First-principles data

yttrium copper gallium oxide YCu₂GaO₄ (#164), lattice fixed to that of ScCu₂GaO₄ by GW (G0W0@PBE) → theoretical band gap 2.37 eV
ordered NaTa₀.₅Nb₀.₅O₃ (#146) by HSE06@PBE → theoretical band gap 4.70 eV
neodymium vanadium oxide NdVO₃ (#221), at a pressure of 3 GPa by r²SCAN+rVV10 → theoretical band gap 0.00 eV
PbAsO₃ (#225) by PBE → theoretical band gap 0.50 eV
CdHgSeTe (P3m1) by PBEsol → theoretical band gap 0.00 eV
potassium ruthenium molybdenum oxide K₂RuMoO₆ (#123) by HSE06 → theoretical band gap 0.00 eV
ordered Sn₀.₅Si₀.₅C (#115), (001) in-plane biaxial strain of +2.4% by PBE0 → theoretical band gap 3.03 eV
lithium gallium carbide LiGaC (#194) by HSE06 → theoretical band gap 1.69 eV